Calculated properties

According to r2SCAN, ordered Ga₀.₅Al₀.₅Sb₀.₅As₀.₅ (I2₁2₁2₁) (remark: doubtful: it includes the strain energy of another functional's geometry) has a ΔE_f of -0.38 eV atom⁻¹. At the MACE-MPA-0 (machine-learned potential) level, WReS4 (Cm) (remark: doubtful: it includes the strain energy of another functional's geometry) shows a ΔE_f of -0.58 eV atom⁻¹. According to PET-MAD-S 1.6 (machine-learned potential), ordered Ge₀.₇₅Si₀.₂₅ (P3m1) has a ΔE_f of 0.02 eV atom⁻¹. At the MACE-MPA-0 (machine-learned potential) level, a nanosheet of Cu₄S₃O shows a ΔE_f of -0.07 eV atom⁻¹.